At the DFT (r2SCAN) level, an O atom (bonded to 1 In, 1 Ga and 2 Zn; 3.28 Å from the defect) at an O vacancy (charge +2; the missing O was bonded to 1 Ga and 2 Zn; nearest metals Zn at 2.1 Å, Zn at 3.1 Å, Zn at 3.3 Å, Zn at 3.4 Å and In at 3.4 Å) in a-InGaZnO₄ at a low density of 5.24 g/cm³ (remark: not checked against measurements; a learned potential made the glass; includes a lasting rearrangement of the glass; without the cell's charged background, about 0.2 eV higher per unit of positive charge; with the core hole its sign may differ) shows a ΔE_B(O 1s, initial state) with respect to the pristine-film O average of 0.49 eV and an initial-state O 1s core-level shift (CLS) from the same atom's binding energy in the pristine structure of 0.19 eV.

At the HISS level, interstitial H near the interface of nitrided SiO2 on 4H-SiC(11-20) (3.8 Å into the amorphous SiO2 from interface 2, bonded to 1 N at charge +1, bonded to 1 Si at charge -1, Fermi level at the VBM of 4H-SiC, against H2 molecules) (remark: one site in one model; its depth differs with its charge; not checked against measurements) shows a defect formation energy in charge state +1 of -1.69 eV.

According to HSE06-D3(BJ)//r2SCAN+rVV10 with a CCSD(T) cluster correction, the etch step (*Si)GeH2(OH) → *SiH + GeH(OH)(g) (GeH(OH) leaving) on Si(111) surface with each topmost Si atom bonded to one H atom (1.15 nm² cell) (remark: r2SCAN+rVV10 missed its lab check on barriers) has a forward barrier height ΔE‡ of 1.63 eV, a backward barrier from the surface-bound products of 0.52 eV and a max(E_later − E_earlier) over all pairs of states on the reaction pathway, desorption included of 1.63 eV.

At the hybrid DFT (HSE06) level, tin substituting for gallium together with added hydrogen near the amorphous HfO₂/amorphous InGa₃Zn₂O₈ interface (2.6 Å into the amorphous InGa3Zn2O8 from interface 1) (remark: one site in one model; binding against interstitial H probably comes from the glass's unlike sites, not an attraction; includes a wider rearrangement of the stack; not checked against measurements) shows a binding energy (positive if bound) relative to interstitial H 4.9 Å into the amorphous InGa₃Zn₂O₈, Fermi level at mid-gap of amorphous InGa₃Zn₂O₈ of 0.38 eV.

At the transition-state theory on r2SCAN+rVV10 level, tetrakis(dimethylamido)molybdenum adsorbed on a full inhibitor layer of (dimethylamino)trimethylsilane (bound by SiMe3(NMe2) + H* → SiC3H9* + C2H7N; 2.8 per nm²), less one molecule per cell, on amorphous SiO₂ with 4.1 OH/nm² (1.45 nm² cell) (remark: not checked against measurements; one patch of a glass that a learned potential made; the slab has a lower form; with estimated vibrations) shows a molecular desorption activation energy from the local Arrhenius slope at 250 °C of 0.59 eV, a log10 of the attempt frequency for molecular desorption in s⁻¹ at 250 °C of 18.6, a log10 of the first-order rate constant for molecular desorption in s⁻¹ at 150 °C of 11.6 and a log10 of the first-order rate constant for molecular desorption in s⁻¹ at 250 °C of 13.0.

According to DFT (r2SCAN), an O atom (bonded to 4 In at 2.09 to 2.26 Å) in non-crystalline In–Ga–Zn oxide with [In]:[Ga]:[Zn] = 5:1:3 (defect-free, quenched sample 1) (remark: such values missed their lab check; a learned potential made the glass) has an electric quadrupole coupling constant C_Q of the O-17 nucleus of -2.17 MHz and an asymmetry parameter of the nuclear quadrupole interaction of 0.51.

At the DFT (r2SCAN) level, substitutional Pd (PdC) in cubic diamond (carbon) (charge -1, 3 unpaired electrons) shows an off-centre shift of palladium relative to the lattice site of 0.00 Å.

At the DFT (r2SCAN) level, an interstitial N atom at the Ru(0001)/CoSi₂(111) coincidence interface with Si termination on the CoSi₂ side (one solute atom per 0.86 nm², matched at 7:13 surface cells, rotated by 5.2°, Ru strained by 2% and 2%) (remark: not checked against measurements; an idealized interface, with no sites tried inside the Ru) shows a lowest segregation energy relative to an interstitial site in bulk CoSi₂ (negative = favored) of -0.92 eV.

According to rev-vdW-DF2, atomic platinum on the Si-terminated (011) face of PtSi (axes b < a < c) (1.58 nm² cell) (remark: not checked against measurements; the surface itself rearranges; at best metastable in rev-vdW-DF2; lies above a mixture of thinner and denser layers in rev-vdW-DF2; may be far too high, as forms that rebuild the surface were set aside) has an average formation energy per adsorbed species at 13.3 per square nanometre, referred to solid platinum of 0.05 eV, an average formation energy per adsorbed species at 15.2 per square nanometre, referred to solid platinum of 0.05 eV and an average formation energy per adsorbed species at 15.8 per square nanometre, referred to solid platinum of 0.06 eV.

According to ωB97M-V//ωB97X-D3(BJ), the gas-phase dissociation GaCpCl2⁺ (rearranged) → GaCl2 + Cp⁺ (remark: not checked against measurements) has a dissociation energy D_0 of 2.42 eV.

According to DD-PBE0 on r2SCAN geometries, an interstitial La in phosphosilicate glass, one P to every eight Si (charge +2, Fermi level at mid-gap, mean over cells' lowest sites) (remark: not checked against measurements; the glass is a bond-switching model) has a solution energy referenced to the isolated La atom of -5.81 eV.

At the HISS level, H interstitial near the amorphous Al₂O₃/amorphous InGaZnO₄ interface (1.7 Å into the amorphous InGaZnO4 from interface 2, bonded to 1 O at charge +1, bonded to 1 In at charge -1, Fermi level at the VBM of amorphous InGaZnO4, against H2 molecules) (remark: one site in one model; not checked against measurements) shows a defect formation energy in charge state +1 of -3.58 eV and a defect formation energy in charge state -1 of 4.20 eV.